Task: estimate the DFT (LDA) result for Cu4MoTaTi6 (I4/mmm) (remark: doubtful: it includes the strain energy of another functional's geometry).
Answer: energy of mixing from Ti3MoCu2 and Ti3TaCu2 in the P4/mmm structure 21.38 meV/atom